Calculated properties

crystal & system & method & remark & infrared intensity (per cell, summed over both in-plane directions) [km/mol] \\
\hline
(101) surface of α-cristobalite SiO2 with 4.9 Q³ silanols/nm² & band of the bend of OH bonded to Si (the lower in wavenumber of 2 such; one mode per cell) at the reacting site after the step O-HfI3* + H2S → O-HfI2(SH)* + HI (earlier: HfI4 binds at O-H and loses I as HI), slab model with a cell area of 1.6 nm² & DFT (PBEsol) & not checked against measurements; the product may have lower forms; rough, from few k-points & 15 \\
otherwise hydrogen-saturated 2×1 silicon (001) surface & band of the twist of GeH2 bonded to two Ge (one mode per cell) at the reacting site after the step Ge2H6(g) → Ge2H5* + H* (at the two atoms of one dimer (bare Ge and bare Ge)), slab model with a cell area of 2.4 nm² & DFT (PBEsol) & not checked against measurements; the product may have lower forms; rough, from few k-points & 9.3 \\